Computed values

Calculations on substitutional Al on the Ga site in OsGa2 [Fddd, orthorhombic] (1 out of 24) with HSE06 yield a substitution energy of -0.64 eV.